Simulation summary

Compound  Space group  System  Theory  Nuclear quadrupole coupling constant (NQCC) of gallium-69 [MHz]  Voronoi spin population of the atom [electrons]
wurtzite GaN  P6_3mc, hexagonal  titanium in an interstitial position (Ti_i), charge +2, spin 1, about C3v symmetry, nucleus: Ga with 4 N at 1.82 to 2.12 Å and 1 Ti at 2.34 Å, 2.34 Å from the atom with the most spin, mean of 3 alike  r2SCAN on HSE06 geometries  -63.7  0.042